Calculated properties

Q: What does r2SCAN give for neutral antisite Ge on the Ti sublattice in half-Heusler TiPdGe (24-atom cell, from the pure elements)?
A: The ΔEf is 2.51 eV.

Task: estimate the LDA result for a (110)-oriented zinc-blende cadmium(II) selenide surface (10.8 Å film).
Answer: conduction band minimum below the vacuum level 4.81 eV
In the lab, CdSe (wurtzite, P63mc) shows an electron affinity of 4.95 eV (300 K).

Task: estimate the PBEsol result for a neutral Sn vacancy (4-fold site) in Sn2GeSi3N8 [R3m] (28-atom cell).
Answer: net magnetic moment of the simulation cell (spin only) 2.047 μB and maximum site-projected spin moment 0.538 μB

Task: estimate the PET-OMAD-S (machine-learned potential) result for a (110)-oriented MgPt₈ surface [I4/mmm, tetragonal] (5.9 Å film).
Answer: surface energy 2.01 J m-2

Task: estimate the MACE-MPA-0 (machine-learned potential) result for As substituting for O (site 1 of 4) in Ba₂ZnO₃ [C2/c, monoclinic] (1 in 12) (remark: doubtful: it relaxed to a cell whose proportions differ from the given one's by over 8%).
Answer: substitutional energy 4.15 eV

Q: What does r2SCAN give for the (010) surface of CrRu2 [Pnma] (4.0 Å film) (remark: doubtful)?
A: The workfunction is 4.64 eV.

Task: estimate the SevenNet-0 (machine-learned potential) result for Sn substituting for Ga in PdGa [P2₁3, cubic] (1 in 16).
Answer: substitutional energy 0.53 eV

Task: estimate the r2SCAN result for HAlTeO₅ [C2/c, monoclinic].
Answer: E_form -1.66 eV per atom